Calculated properties

According to PBEsol, Be4Zn2S3Se3 (P3m1) has a bulk modulus of 80 GPa.
At the PET-OMat-S (machine-learned potential) level, HfNbAg (P4/nmm) shows a bulk modulus of 124 GPa.
At the PET-OMAD-S (machine-learned potential) level, SrZrO2Se (P4mm) shows a bulk modulus of 90 GPa.
According to optB88-vdW, AgAsN2 (I-42d) has a bulk modulus of 119 GPa.
According to PET-OMAD-S (machine-learned potential), Ga7PSb6 (I-4m2) has a bulk modulus of 52 GPa.
According to PET-MAD-S 1.6 (machine-learned potential), MgScTi2N (P4/mmm) has a bulk modulus of 116 GPa.
At the PBEsol level, LaPdSb (F-43m) shows a bulk modulus of 88 GPa.
At the MACE-MPA-0 (machine-learned potential) level, Cu2CaSnSSe3 (Cm) shows a bulk modulus of 46 GPa.
At the MACE-MPA-0 (machine-learned potential) level, Zr2ZnIn (I4/mmm) shows a bulk modulus of 90 GPa.
According to PBEsol, Mg2SnHg3Se3Te3 (Cm) has a bulk modulus of 33 GPa.
According to PBEsol, Mg4VPAs6 (Cm) has a bulk modulus of 54 GPa.
According to PBEsol, Ta2Pb (Cmcm) has a bulk modulus of 166 GPa.
At the PET-MAD-S 1.6 (machine-learned potential) level, Mg4HgO5 (C2/m) shows a bulk modulus of 142 GPa.
At the PET-MAD-S 1.6 (machine-learned potential) level, Mg3AgZn2 (P4/mmm) shows a bulk modulus of 58 GPa.
According to PET-OMat-S (machine-learned potential), NaAlAsH (P63mc) has a bulk modulus of 35 GPa.
At the PET-OMAD-S (machine-learned potential) level, B3PAsSb (Cm) shows a bulk modulus of 135 GPa.
According to HSE12s, HfRhPt (P63/mmc) has a bulk modulus of 223 GPa.
At the PBEsol level, Ba4As2BrI (R-3m) shows a bulk modulus of 27 GPa.
At the HSE06 level, TiWP2 (P-3m1) shows a bulk modulus of 205 GPa.
At the PET-OMAD-S (machine-learned potential) level, Cd5Ag (P-6m2) shows a bulk modulus of 65 GPa.
At the PBEsol level, Ru7Ir (Cmm2) shows a bulk modulus of 355 GPa.
According to PBEsol, In4AlSb3As2 (Imm2) has a bulk modulus of 49 GPa.
According to PBEsol, HfPtSi (F-43m) has a bulk modulus of 177 GPa.
At the MACE-MPA-0 (machine-learned potential) level, Hf2Nb2CN2 (Imm2) shows a bulk modulus of 250 GPa.
At the PET-MAD-S 1.6 (machine-learned potential) level, Nb3Cu (Cmmm) shows a bulk modulus of 146 GPa.
At the HSE06 level, PtPdAgIn (Pmmm) shows a bulk modulus of 148 GPa.
According to PET-OMAD-S (machine-learned potential), AlPS4 (I-4) has a bulk modulus of 24 GPa.
At the PET-OMAD-S (machine-learned potential) level, SrGa2P2 (P63/mmc) shows a bulk modulus of 59 GPa.
According to rVV10, Sn3TiS7Te (P3m1) has a bulk modulus of 36 GPa.
At the PBEsol level, BaPd2Ge (R-3m) shows a bulk modulus of 67 GPa.
At the PET-OMat-S (machine-learned potential) level, ZnCu7 (Fm-3m) shows a bulk modulus of 135 GPa.
At the MACE-MPA-0 (machine-learned potential) level, K2BaTa2O7 (I4/mmm) shows a bulk modulus of 97 GPa.